Calculated properties

r2SCAN run on a-InGaZnO4 cooled at a rate of 3 × 10¹² K/s, O atom (bonded to 2 In and 2 Zn; 3.05 Å from the defect) at interstitial H (charge -1; as a hydroxyl; nearest metals In at 2.5 Å, Zn at 2.6 Å, In at 2.6 Å, Ga at 2.8 Å and Zn at 2.8 Å) (remark: not checked against measurements; a learned potential made the glass; it may ionize in a larger cell; metals trap two of the electrons, and in HSE06 such forms are almost never as stable as charge +1; without the cell's charged background, about 0.2 eV higher per unit of positive charge; with the core hole its sign may differ) finished: O 1s XPS binding energy shift (initial-state approximation) referenced to the mean of all O sites in the defect-free film = -0.51 eV, O 1s BE shift (initial state only, same atom, defective minus pristine) = -0.65 eV